DFT results

monoclinic HfO2, strontium–vacancy defect pair (SrHf–VO), oxygen site having 3 hafnium neighbours, mean distance 2.08 Å, excess of spin-up over spin-down worth 0 μB at charge 0 and 1 μB at charge -1 / r2SCAN (remark: the host also self-traps holes; such energies were too low in their lab check) / vertical emission energy if radiative (hole capture at charge -1): 2.30 eV